Task: estimate the r2SCAN ΔSCF on r2SCAN+rVV10 geometries result for an S atom (in F3S, which has no bond to the surface; bonded to 3 F) of reacted SF6 (split into F3S (with no bond to the surface) and 3 × F (on Al)) on bare Al(111) surface (at a coverage of 0.91/nm²) (remark: not checked against measurements; other products may be lower).
Answer: initial-state S 2p3/2 binding energy shift (vs. S bound to 6 F in gaseous SF6, work function of the adsorbate-free surface added) -4.84 eV